DFT results

compound  space group  system  functional  remark  result
bare, unpassivated (-111) surface of the monoclinic polymorph of ZrO2  -  surface Zr atom (bonded to 6 O, and to O of the adsorbate; 0.8 Å below the adsorbate-free surface's top heavy atom; one of 2 alike) beside intact adsorbed acetic acid, coverage 0.75 per nm²  r²SCAN on r²SCAN+rVV10 geometries  at best metastable, as a reacted form is lower  Zr Bader charge (ground state) 2.64 e; QTAIM charge of Zr in the presence of the core hole, including the hole's charge 2.70 e; max–min spread in initial-state Zr 3d5/2 chemical shifts among like atoms 0.12 eV
HfZrO4 (HZO)  Pc  Rh_Hf, polar orthorhombic phase, Hf and Zr in alternate (001) planes, charge -3  r²SCAN  -  Bader charge on a single Zr atom at 3.0 Å from the defect centre 2.61 e; Bader charge on a single O atom at 3.1 Å from the defect centre -1.29 e; Bader charge on a single O atom at 3.3 Å from the defect centre -1.25 e; average net Bader charge of 2 oxygen atoms at a distance of 3.4 Å from the defect centre -1.35 e; Bader charge on a single Zr atom at 3.4 Å from the defect centre 2.64 e; Bader charge on a single O atom at 3.6 Å from the defect centre -1.33 e
orthorhombic Hf0.5Zr0.5O2 slab between the (111) surfaces of two TiN electrodes, with a further 5.6 O atoms per square nanometre  -  Zr atom (bonded to 6 O at 2.00 to 2.58 Å and 1 Cl at 2.52 Å; bonded to the added Cl; 2.9 Å into the orthorhombic Hf0.5Zr0.5O2 from the electrode's outer plane that the polarization points away from) at Cl on O's site (1.6 Å into the orthorhombic Hf0.5Zr0.5O2 from the electrode's outer plane that the polarization points away from) in a stack  r²SCAN  one small model of the interface; the oxide has a head-to-head domain wall  Zr Bader charge (ground state) 2.59 e